{"formula": "amorphous InGaZnO4 with a low mass density of 5.53 g cm⁻³", "case": "O atom (bonded to 3 In and 1 Zn; 2.21 Å from the defect) at an O vacancy (charge +2; the missing O was bonded to 3 In and 1 Ga; nearest metals Ga at 2.1 Å, In at 2.4 Å, In at 2.4 Å, In at 2.6 Å and In at 3.1 Å)", "xc": "DFT (r2SCAN)", "remark": "not checked against measurements; a learned potential made the glass; without the cell's charged background, about 0.2 eV higher per unit of positive charge; with the core hole its sign may differ", "initial-state O 1s binding energy relative to the average for oxygen in the defect-free film [eV]": 0.61, "initial-state O 1s core-level binding energy shift relative to the same atom in the defect-free structure [eV]": 0.84}
{"formula": "amorphous In-Ga-Zn oxide (In:Ga:Zn = 3:1:1)", "case": "O atom (bonded to 3 In and 1 Ga; 3.56 Å from the defect) at interstitial H (charge -1; as H on metal; nearest metals In at 1.8 Å, Ga at 1.8 Å, In at 3.1 Å, Ga at 3.1 Å and In at 3.4 Å)", "xc": "DFT (r2SCAN)", "remark": "not checked against measurements; a learned potential made the glass; usually not the lowest form at this charge; without the cell's charged background, about 0.2 eV higher per unit of positive charge; with the core hole its sign may differ", "initial-state O 1s binding energy relative to the average for oxygen in the defect-free film [eV]": 0.30, "initial-state O 1s core-level binding energy shift relative to the same atom in the defect-free structure [eV]": -0.48}
{"formula": "amorphous mixed oxide of indium, gallium and zinc in the atomic proportions 1:4:1", "case": "O atom (bonded to 1 In and 2 Ga; 2.96 Å from the defect) at an O vacancy holding one H (charge -1; as H on metal; the missing O was bonded to 1 In and 2 Ga; nearest metals Ga at 1.7 Å, In at 1.8 Å, Ga at 2.3 Å, Ga at 3.2 Å and Ga at 3.3 Å)", "xc": "DFT (r2SCAN)", "remark": "not checked against measurements; a learned potential made the glass; metals trap two of the electrons, and in HSE06 such forms are almost never as stable as charge +1; without the cell's charged background, about 0.2 eV higher per unit of positive charge; with the core hole its sign may differ", "initial-state O 1s binding energy relative to the average for oxygen in the defect-free film [eV]": -0.22, "initial-state O 1s core-level binding energy shift relative to the same atom in the defect-free structure [eV]": 0.05}
{"formula": "amorphous mixed oxide of indium, gallium and zinc in the atomic proportions 2:1:1", "case": "O atom (neighbours Zn at 1.91 Å (which has 4 O), In at 2.09 Å (5 O), In at 2.16 Å (6 O), Ga at 2.31 Å (4 O); 2.34 Å from the defect) at an O vacancy (charge 0; the missing O was bonded to 1 In, 1 Ga and 2 Zn; nearest metals In at 1.5 Å, Ga at 1.8 Å, Zn at 1.8 Å, Zn at 2.8 Å and Ga at 3.7 Å)", "xc": "DFT (r2SCAN)", "remark": "not checked against measurements; a learned potential made the glass; with the core hole its sign may differ", "initial-state O 1s binding energy relative to the average for oxygen in the defect-free film [eV]": 0.31, "initial-state O 1s core-level binding energy shift relative to the same atom in the defect-free structure [eV]": 0.47}